Calculated properties

Ge$_2$Te (space group Cmcm) was studied in r²SCAN+rVV10, where its enthalpy of formation equals 0.00 eV atom⁻¹.